Computed values

DFT (PBEsol) predicts that Si diffusion along the Σ19 (331)[1-10] symmetric tilt grain boundary in fcc Al (remark: the same calculation in r2SCAN missed its lab check) has an E_m of the Si–vacancy complex on Al sites, ∥ [1-10] of 0.56 eV, an E_m of the Si–vacancy complex on Al sites, ∥ [11-6] of 0.94 eV, a Si interstitial(cy) migration barrier along [1-10] of 0.24 eV and a Si interstitial(cy) migration barrier along [11-6] of 0.92 eV.